First-principles data

With rev-vdW-DF2//r2SCAN+rVV10, we obtain for the reaction SiH2(NEt2)2 → SiH2(NEt2)* + NEt2* (dissociative adsorption) on bare β-Si3N4(0001) (1.50 nm² cell) (remark: not checked against measurements; other bonds change too) a reaction energy relative to the separated reactants of -5.20 eV. Calculations on HCO* dissociation to CH* + O* at the (100) surface of iridium with RPBE//rev-vdW-DF2 (remark: not checked against measurements) yield a ΔE of reaction with adsorbates at infinite separation of -0.28 eV. Calculations on the dissociation of adsorbed SiClI2 into adsorbed SiClI and I on Ni/Si-terminated NiSi(010) (b < a < c setting) with RPBE//rev-vdW-DF2 (remark: not checked against measurements) yield a ΔE of reaction with adsorbates at infinite separation of -0.87 eV. Calculations on Al(C2H5)Cl2* → AlCl2* + C2H5* on Al-terminated NiAl(100) with optB88-vdW//rev-vdW-DF2 (remark: this method puts whole depositions too far uphill) yield a ΔE of reaction with adsorbates at infinite separation of 0.09 eV.